Compound	Symmetry	Functional	Shear modulus [GPa]	Tensile modulus [GPa]
HfZrO4	Pmma	r²SCAN	43	121
Rb2K3Re5O20	I-4	r²SCAN	12.1	31.2
α-nickel(II) sulfide	-	r²SCAN	51	133
W2RuN	P-6m2	r²SCAN	187	480